Compound & Case & Theory & Remark & Defect-induced C 1s core-level binding energy shift (initial-state approximation, mean of 3 atoms at 3.1 Å from the defect centre) [eV] & Initial-state shift in the 1s binding energy of one oxygen atom caused by the defect centered 3.1 Å away [eV] & Initial-state shift in the 1s binding energy of one carbon atom caused by the defect centered 3.2 Å away [eV] & Initial-state shift in the 2p binding energy of one silicon atom caused by the defect centered 3.2 Å away [eV] \\
\hline
model 4 of the polar SiO2/4H-SiC interfaces & C dangling bond (backed by three Si) (charge -1; 0.9 Å into the 4H-SiC from the interface at the C face (000-1) of 4H-SiC; nearest its centre are C at 0.0 Å, Si at 1.8 Å and Si at 1.8 Å) in a stack & PBEsol on HSE06 geometries & atoms' shifts narrowly missed their lab check; one small model of the interface & -0.56 & -0.58 & -0.50 & -0.57 \\